Computed values

TiRhZn in P-3m1 was studied in DFT (r2SCAN), where its shear modulus of elasticity equals 50 GPa and its tensile modulus equals 137 GPa.